[hybrid DFT (HSE06)] monoclinic CoNb2O6 (space group C2/m): maximum spin magnetic moment on a single atom = 2.698 μB